Simulation summary

With HSE, we obtain for N on O's site near the interface of amorphous Al2O3 on amorphous InGaZn4O7 (2.2 Å into the amorphous InGaZn4O7 from interface 1, at a site bonded to 4 Zn) (remark: one site in one model) a net spin moment of the cell at charge +1 of 2 Bohr magnetons, a nearest-neighbor distance of the N atom, to Zn, charge state +1 of 2.013 Å, an IAO partial charge on N (charge state +1) of -0.89 e and a peak single-atom spin from Hirshfeld population analysis, on N, in the +1 charge state of 1.40 Bohr magnetons.
Calculations on a N_3≡Zn configuration, Zn substituting for the dangling-bond Ga, near the interface of SiO₂ on the polar Al₀.₂₅Ga₀.₇₅N faces (in Al₀.₂₅Ga₀.₇₅N, 0.6 Å from the metal-polar Al₀.₂₅Ga₀.₇₅N(0001)/SiO₂ interface (no. 1)) with HSE (remark: one site in one model) yield a net spin moment of the cell at charge 0 of 0.00 Bohr magnetons, a nearest-neighbor distance of the Zn atom, to N, charge state 0 of 1.949 Å and an IAO partial charge on Zn (charge state 0) of 1.47 e.
With HSE, we obtain for V_O near the m-ZrO₂(001)/a-SiO₂ interface (2-coordinated site (all Si) in amorphous SiO₂, 3.5 Å away from interface 2) (remark: one site in one model) a net spin moment of the cell at charge +1 of 1 Bohr magnetons, a d(Si–Si), shortest across the vacancy in the +1 charge state of 2.67 Å and a peak single-atom spin from Hirshfeld population analysis, on Si, in the +1 charge state of 0.37 Bohr magnetons.
Calculations on a silicon vacancy close to the Si(001)/HfO₂ interface (1.6 Å into the Si from interface 2, the lower (001) face of Si against HfO2, at a site bonded to 4 Si) with HSE (remark: one site in one model) yield a net spin moment of the cell at charge 0 of 0.00 Bohr magnetons and a d(Si–Si), shortest across the vacancy in the 0 charge state of 3.08 Å.
With HSE, we obtain for a Si vacancy near the Al₂O₃/4H-SiC(0001) interface (0.8 Å into 4H-SiC from interface 1, the Si face (0001) against Al₂O₃, site bonded to 3 C + 1 O) (remark: one site in one model; the defect moves or rebonds away from this site; a broken-symmetry spin state) a net spin moment of the cell at charge 0 of 0.00 Bohr magnetons, a shortest interatomic distance across the vacant site, O-C, for charge state q = 0 of 1.36 Å and a peak single-atom spin from Hirshfeld population analysis, on C, in the 0 charge state of 0.49 Bohr magnetons.
With HSE, we obtain for an O vacancy with extra H and F, near the a-SiO₂/a-InGaZnO₄ interface (in the amorphous InGaZnO₄, 3.3 Å away from interface 1) (remark: one site in one model) a net spin moment of the cell at charge +2 of 0.00 Bohr magnetons.
With HSE, we obtain for a Si dangling bond (backed by three Si, a centre of the Pb family) with P in place of the Si near the interface of SiO₂ layer on Si₀.₇₅Ge₀.₂₅(110) strained to match silicon in-plane (0.8 Å from interface 2 on the Si₀.₇₅Ge₀.₂₅ side) (remark: one site in one model) a net spin moment of the cell at charge 0 of 0.00 Bohr magnetons, a nearest-neighbor distance of the P atom, to Si, charge state 0 of 2.270 Å and an IAO partial charge on P (charge state 0) of -0.29 e.
With HSE, we obtain for an O vacancy with 2 N in place of 2 O beside it near the interface of orthorhombic Hf0.5Zr0.5O2(100) on amorphous Al2O3 (in the amorphous Al₂O₃, 0.0 Å away from interface 1) (remark: one site in one model; involves a charge at which two N have bonded as N2 or its anion) a net spin moment of the cell at charge +5 of 1 Bohr magnetons and a peak single-atom spin from Hirshfeld population analysis, on N, in the +5 charge state of 0.46 Bohr magnetons.
With HSE, we obtain for near-interface oxygen vacancy in a-La₂O₃/a-SiO₂ (2-coordinated site (all Si) in amorphous SiO₂, 4.4 Å away from interface 1) (remark: one site in one model) a net spin moment of the cell at charge +2 of 0.00 Bohr magnetons and a d(Si–Si), shortest across the vacancy in the +2 charge state of 4.34 Å.
Calculations on Al₂SiO₅/GaN(0001) interface with a nearby nitrogen vacancy (4.1 Å into GaN from interface 1, Ga-polarity (0001) face of GaN touching Al₂SiO₅, 4 bonds to Ga) with HSE (remark: one site in one model) yield a net spin moment of the cell at charge -1 of 0.00 Bohr magnetons and a d(Ga–Ga), shortest across the vacancy in the -1 charge state of 2.65 Å.
Calculations on a regular Si-Si bond with added Cl near the SiO₂/Si(001) interface (model 3) (1.6 Å deep in Si, measured from interface 1) with HSE (remark: one site in one model; the passivant doesn't stay bonded at the defect; the defect moves or rebonds away from this site; its depth differs with its charge) yield a net spin moment of the cell at charge 0 of 1 Bohr magnetons, a nearest-neighbor distance of the Cl atom, to Si, charge state 0 of 2.062 Å, an IAO partial charge on Cl (charge state 0) of -0.26 e and a peak single-atom spin from Hirshfeld population analysis, on Si, in the 0 charge state of 0.54 Bohr magnetons.
Calculations on a Si vacancy near the SiO₂/4H-SiC(112̄0) interface (4H-SiC side of interface 1, depth 5.3 Å, site with 4 C neighbors) with HSE (remark: one site in one model; the defect moves or rebonds away from this site) yield a net spin moment of the cell at charge +1 of 1 Bohr magnetons, a d(C–C), shortest across the vacancy in the +1 charge state of 1.56 Å and a peak single-atom spin from Hirshfeld population analysis, on C, in the +1 charge state of 0.47 Bohr magnetons.
With HSE, we obtain for an N vacancy near the interface of Si3N4 on Si(111) (1.2 Å into the amorphous Si3N4 from interface 1, at a site bonded to 3 Si) (remark: one site in one model) a net spin moment of the cell at charge 0 of 1 Bohr magnetons, a d(Si–Si), shortest across the vacancy in the 0 charge state of 2.65 Å and a peak single-atom spin from Hirshfeld population analysis, on Si, in the 0 charge state of 0.49 Bohr magnetons.
With HSE, we obtain for an O vacancy with added 2 H near the interface of amorphous Al2O3 on amorphous SiO2 (0.5 Å into the amorphous SiO2 from interface 1) (remark: one site in one model) a net spin moment of the cell at charge +2 of 0.00 Bohr magnetons.
With RPBE-D3(0) on r2SCAN+rVV10 geometries, we obtain for one F atom on suspended graphene with a hexagonal hexavacancy whose 6 edge carbons are substituted with N (where it comes down on the surface) a total spin moment Ms of 0.85 Bohr magnetons.
Calculations on Hf on Si's site near the interface of monoclinic HfO2(001) on amorphous SiO2 (0.9 Å into the amorphous SiO2 from interface 2, at a site bonded to 4 O) with HSE (remark: one site in one model) yield a net spin moment of the cell at charge 0 of 0.00 Bohr magnetons, a nearest-neighbor distance of the Hf atom, to O, charge state 0 of 1.927 Å and an IAO partial charge on Hf (charge state 0) of 1.58 e.